Simulation summary

Formula & Symmetry & System & Method & Remark & Result \\
\hline
MgO & - & B$_{Mg}$ defect, charge 0, spin 1/2, about C3v symmetry, nucleus: O with 6 Mg at 2.04 to 2.13 Å, 4.18 Å from the atom with the most spin, mean of 6 alike & HSE06 & - & ¹⁷O HFC principal value A$_{ii}$ (lowest in magnitude) -4.87 MHz; intermediate-magnitude principal value of the ¹⁷O hyperfine tensor -4.90 MHz; largest-magnitude principal value of the ¹⁷O hyperfine tensor -5.88 MHz; A$_{iso}$^core(¹⁷O) 0.09 MHz \\
amorphous indium zinc oxide with an atomic In:Zn ratio of 1:2 & - & O atom (neighbours Zn at 1.97 Å (which has 4 O), Zn at 2.03 Å (5 O), In at 2.18 Å (5 O), In at 2.26 Å (6 O); 2.44 Å from the defect) at interstitial H (charge 0; as H on metal; nearest metals Zn at 1.7 Å, Zn at 1.8 Å, In at 2.3 Å, In at 2.7 Å and Zn at 3.5 Å) & HSE06 on r2SCAN geometries & a learned potential made the glass; this form is never the stable one in HSE06 & Fermi contact coupling A$_{iso}$ of ¹⁷O -25.3 MHz; principal ¹⁷O HFCC (smallest in magnitude) -12.2 MHz; intermediate-magnitude principal value of the ¹⁷O hyperfine tensor -12.3 MHz; largest-magnitude principal value of the ¹⁷O hyperfine tensor -51.3 MHz \\
AlMe2Cl adsorbed on bare β-Mo2N(001) & - & undissociated, 0.69 molecules/nm² & r2SCAN+rVV10 & this method missed its lab check; counts from the monomer, though the vapour can be largely dimers; the surface is metastable, as it has a lower form & adsorption energy (negative if bound) -2.77 eV \\
CoSi$_2$(001)/Pca2_1-Hf$_{0.5}$Zr$_{0.5}$O$_2$(001)/CoSi$_2$(001) junction in short circuit with Si termination of both electrodes & - & 12 cation planes thick, ordered alloy, fluorite-type CoSi2 strained to fit the film, abrupt single-domain model, polarization counted from cubic fluorite, at the interface that the polarization points toward & r2SCAN+rVV10 & not checked against measurements; the electrode is strained by up to 5.1% & out-of-plane separation Δz between the film's outermost cations and the electrode's terminating plane 2.31 angstrom; vertical buckling in the electrode's terminating layer at the interface 0.07 angstrom; areal Bader charge density of the nearer half of the electrode 1.62 e/nm²; average net charge on the film's outermost oxygen atoms from Bader analysis -1.49 e; maximum height of the film's O atoms above its outermost cation plane 0.62 angstrom \\
aqueous conversion of [Cu(C2H3N3)2(H2O)3]²⁺ (square pyramidal, doublet, ligand bound by 2 ring N, protonated at ring N ×2) to [Cu(C2H3N3)2(H2O)4]²⁺ (octahedral, doublet, ligand bound by 2 ring N, protonated at ring N ×2) & - & balanced by liquid water; ligand, in any protonation state: 1,2,4-triazole & ωB97M-V/SMD//B3LYP-D4 with no outer waters & not checked against measurements & ΔG⦵ at 25 °C 7.9 kJ/mol \\
clean Ge(001)-2x1 & - & reaction GeH4(g) → GeH3* + H* (dissociative adsorption) at neighbouring atoms of two dimers in one row (bare Ge and bare Ge), 2.56 nm² surface cell & r2SCAN+rVV10 & this method missed its lab check on barriers & ΔE‡ (from the adsorbed state) 0.63 eV; transition-state energy relative to the separated reactants 0.23 eV; ΔE‡_rev 1.69 eV; effective energy barrier (largest climb from any state to any later state on the path) 0.63 eV \\
hydroxylated wz-ZnO(0001) (5.6 μ-OH nm⁻²) & - & surface Zn atom (bonded to 3 O, and to O of the adsorbate; 1.4 Å below the adsorbate-free surface's top heavy atom; one of 3 alike) beside the adsorbed product of the step OH* + MeSO3H → O3SMe* + H2O, adsorbed at an areal density of 0.92/nm² & r2SCAN ΔSCF on r2SCAN+rVV10 geometries & its lab check passed, but had no case like this; the slab has an unscreened polarization field; the slab's own field lowers the top's lines by roughly 0.2 eV against the substrate's; the product may have lower forms & Zn 2p3/2 relative binding energy (substrate line set to zero) 0.67 eV; initial-state term of ΔE$_B$(Zn 2p3/2) relative to the substrate line 0.48 eV \\
Y2Ru3Ge5 & Ibam & r2SCAN structure, axes c < a < b & LAK & - & mean Fermi velocity v$_F$ 3.84 ×10⁵ m/s \\
4H-SiC & P63mc & interstitial Ti, 4H polytype, charge 0, spin 1, about Cs symmetry, nucleus: Si with 4 C at 1.79 to 1.99 Å and 1 Ti at 2.22 Å, 2.22 Å from the atom with the most spin, mean of 2 alike & r2SCAN on HSE06 geometries & the ground state is unsure & N↑ − N↓ in the atom's Voronoi cell 0.060 electrons \\
Mo(110), with half a layer of O in threefold hollows (2×1) & - & C atom (bonded to H and 2 C, and to Mo of the surface) of intact adsorbed (benzene)(1,3-cyclohexadiene)ruthenium, coverage 0.89 per nm² & r2SCAN on r2SCAN+rVV10 geometries & partly dissociated, with a bond stretched by over 18%; at best metastable, as a reacted form is lower & net Bader charge of the carbon atom in the ground state -0.22 e; Bader charge of C with the core hole (hole charge included) -1.22 e; ΔN$_{Bader}$ of the adsorbate (core-hole state minus ground state, overestimates charge transfer) 0.84 \\
asymmetric 27.8° grain boundary (2 -8 7)/(-10 4 1) (Σ13) in fluorite AuAl2 & - & - & PBEsol & not checked against measurements; may depend on the cell's size & γ$_{GB}$ 0.9 J m-2 \\
W on the Al site at the Σ3 (112)[1-10] symmetric tilt grain boundary of CsCl-type NiAl & - & areal solute density 2.49 atoms/nm² & r2SCAN + Landauer transport & this method missed its lab check on pure metals' clean boundaries; may not be converged & increase in resistance-area product over the clean boundary 0.526 fΩ m²; specific resistance (resistance × area) 0.817 fΩ m²; mean electron reflection probability 46.1 %; area-normalized Landauer conductance 0.5641 ×10¹⁵ S/m² \\
amorphous InGaZnO4 (cooled at 270 K/ps) & - & O atom (neighbours Ga at 1.88 Å (which has 3 O), Zn at 2.05 Å (5 O), Zn at 2.10 Å (4 O), In at 2.17 Å (6 O); 2.9 Å from the defect) at an O vacancy (charge +1; the missing O was bonded to 1 In, 1 Ga and 2 Zn; nearest metals Ga at 1.6 Å, Zn at 2.1 Å, In at 2.3 Å, Zn at 2.7 Å and Ga at 3.4 Å) & r2SCAN & a learned potential made the glass; the structure isn't a minimum in HSE06; this form is never the stable one in HSE06 & s contribution to the local spin moment in the PAW sphere 0.004 electrons; on-site p spin magnetisation within the PAW radius 0.062 electrons \\
Si & - & Ta$_{Si}$ defect, defect charge -1, spin quantum number 1, point symmetry close to -43m (T$_d$) & DD-PBE0 on HSE06 geometries & - & total spin-up minus spin-down population of the Si atoms 0.91 electrons; total spin-up minus spin-down population of the Ta atoms 1.09 electrons \\
gaseous RhOBr2⁺ & - & triplet, cation of: dibromooxorhodium & ωB97X-D3(BJ) & - & zero-point energy 0.128 eV \\
CHCHCHCC* dissociation to C$_2$H$_2$* + CHCC* on NbSi$_2$(10-12)-Si & - & - & harmonic transition-state theory on optB88-vdW//rev-vdW-DF2 & the same calculation in rev-vdW-DF2 missed its lab check on barriers; the surface itself rearranges; the barrier may be far too high, as the path may not begin at the reactant's lowest pose & log10(k$_{rev}$/s⁻¹) at 300 °C, per site at unit coverages 0.1 \\
intermediate of the gas-phase ligand exchange Mo(N(CH3)2)4 + Al(CH3)2Cl → Mo(N(CH3)2)3Cl + Al(N(CH3)2)(CH3)2 & - & in the singlet state, with the new bonds and those yet to be cleaved & ωB97M-V//ωB97X-D3(BJ) & not checked against measurements & enthalpy change from the free reactants at 298 K -131.5 kJ/mol \\
W-for-Ni substitution in amorphous Ni$_{60}$Nb$_{40}$ & - & site-averaged & r2SCAN & not checked against measurements; a learned potential made the glass; only 1 site gave a value; sites were chosen for an easy hop of the host's atom & binding energy with an adjacent nickel vacancy, positive when binding is favorable -0.18 eV; activation barrier for a jump into an adjacent vacant Ni site 0.12 eV \\
gas-phase reaction Mg(acac)2(NH2Me) → Mg(acac)2 + MeNH2 & - & acac: acetylacetonato & a collision-limit estimate on r2SCAN-D4//PBE0-D3(BJ) & not checked against measurements & log10 of an upper bound on the high-pressure rate constant in s⁻¹ at 200 °C 10.5; log10 of an upper bound on the high-pressure rate constant in s⁻¹ at 300 °C 11.7; log10 of an upper bound on the high-pressure rate constant in s⁻¹ at 400 °C 12.6 \\
electron-induced heterolytic cleavage CHF$_2$CF$_2$CH$_2$F → CHF$_2$CFCH$_2$F⁺ + F⁻ in the gas phase & - & parent molecule: 1,1,2,2,3-pentafluoropropane & PBE0-D3(BJ)//ωB97X-D3(BJ) & not checked against measurements & thermochemical threshold at 0 K 10.35 eV \\
HfN & Fm-3m & Au on N's site & optB86b-vdW on r2SCAN geometries & not checked against measurements & E$_{sol}$(Au) vs. bulk Au and N$_2$ 7.88 eV \\
amorphous HfO2 with 6.7 OH per nm² & - & reaction O-H* + Hf(MeCp)2Me2 → O-Hf(MeCp)2Me* + CH4 (Hf(MeCp)2Me2 = dimethylbis(methylcyclopentadienyl)hafnium), 1.19 nm² cell & HSE06-D3(BJ)//r2SCAN+rVV10 & r2SCAN+rVV10 missed its lab check on barriers; a higher saddle may lie on the way; an approximate top, which may be no true saddle; one patch of a glass that a learned potential made & transition-state energy relative to the separated reactants -0.63 eV \\
the gas-phase dissociative ionization e⁻ + Pt(CO)2(NCMe) → Pt(CO)2⁺ + MeCN + 2 e⁻ & - & NCMe: acetonitrile & r2SCAN-D4//ωB97X-D3(BJ) & not checked against measurements & thermochemical threshold at 0 K 9.84 eV \\
V_O with added F near the a-SiO$_2$/a-InGaZnO$_4$ interface (model 2) & - & in the amorphous InGaZnO$_4$, 0.5 Å away from interface 1 & r2SCAN & one site in one model; includes a wider rearrangement of the stack; not checked against measurements & binding energy of F relative to a free F atom (positive if bound), charge state +1 before and after binding 6.45 eV \\